Calculated properties

SmPtCd (P-62m), (11-21) surface by DFT (r2SCAN) → surface formation energy 1.05 J/m^2
rhombohedral Co4MnTi3 (R-3m, no. 166), (01-18)-oriented surface by DFT (r2SCAN) → surface formation energy 2.47 J/m^2
NiPdTe (P4/nmm), (201) surface, no spin by DFT (r2SCAN) → surface formation energy 0.59 J/m^2
cubic Laves phase Ni2Zr, (331)-oriented surface, non-spin-polarized by DFT (r2SCAN) → surface formation energy 2.13 J/m^2
orthorhombic ZnNi8Si2 (Immm, no. 71), (121)-oriented surface, non-spin-polarized by DFT (r2SCAN) → surface formation energy 2.22 J/m^2
monoclinic Cu2MgCa2 (C2/c, no. 15), (20-1)-oriented surface by DFT (r2SCAN) → surface formation energy 0.78 J/m^2
monoclinic PtZn15O16 (Cm, no. 8), (041)-oriented surface by DFT (r2SCAN) (remark: may be polar) → surface formation energy 1.00 J/m^2
orthorhombic NiMgSiO4 (Imma, no. 74), (010)-oriented surface by r2SCAN+U → surface formation energy 1.98 J/m^2
trigonal SnSb2Te3 (P3m1, no. 156), (01-13)-oriented surface by r2SCAN+rVV10 → surface formation energy 0.44 J/m^2
cubic Nb4Tl4O13 (F-43m, no. 216), (110)-oriented surface by DFT (r2SCAN) → surface formation energy 0.71 J/m^2
tetragonal Zn5TeSe4 (I-4, no. 82), (210)-oriented surface by DFT (r2SCAN) → surface formation energy 0.39 J/m^2
orthorhombic Ru2ThB2 (Fddd, no. 70), (101)-oriented surface by DFT-PBEsol → surface formation energy 2.23 J/m^2
triclinic In3Fe3Si2 (P-1, no. 2), (1-10)-oriented surface by DFT (r2SCAN) → surface formation energy 0.80 J/m^2
kesterite-type ZnCu2GeTe4, (213)-oriented surface by r2SCAN+rVV10 → surface formation energy 0.57 J/m^2
stillwellite-type LBGO (P31, no. 144), (11-20)-oriented surface by DFT (r2SCAN) → surface formation energy 0.81 J/m^2
cubic BeZn3Te4 (P-43m, no. 215), (310)-oriented surface by r2SCAN+rVV10 (remark: perhaps lowered by a distortion) → surface formation energy 0.62 J/m^2
monoclinic Pt2Co5 (C2/m, no. 12), (31-1)-oriented surface by DFT (r2SCAN) → surface formation energy 1.92 J/m^2
LaSn2 (Cmmm), (151) surface by r2SCAN+rVV10 → surface formation energy 0.81 J/m^2
tetragonal Pd4SrTe2 (P42/mnm, no. 136), (210)-oriented surface by DFT (r2SCAN) → surface formation energy 0.71 J/m^2
tetragonal Ni4Ta3 (I4/mmm, no. 139), (107)-oriented surface, non-spin-polarized by DFT (r2SCAN) → surface formation energy 2.81 J/m^2
hexagonal AlScY (P63/mmc, no. 194), (10-11)-oriented surface by DFT (r2SCAN) → surface formation energy 1.30 J/m^2
Heusler AlZrCo2, (221)-oriented surface by DFT (r2SCAN) → surface formation energy 2.49 J/m^2
trigonal Sb3Te2 (P-3m1, no. 164), (10-11)-oriented surface by DFT (r2SCAN) (remark: perhaps lowered by a distortion) → surface formation energy 0.34 J/m^2
tetragonal SnGa3Ba (I4mm, no. 107), (001)-oriented surface by DFT (r2SCAN) → surface formation energy 0.72 J/m^2